Computed values

HSE06 run on monoclinic HfO2 in P21/c, Te on O's site, on the O site with 4 Hf neighbours at a mean 2.20 Å, net spin 0 μB at charge +4 and 1 μB at charge +3 (remark: it has rearranged away from the named sites; one charge is never the lowest (negative U); an unsure charge correction; from an extrapolated curve; such barriers missed their lab check, and real ones can be far lower) finished: classical electron trapping barrier from configuration-coordinate potential energy curves, defect charge +4 before capture = 0.57 eV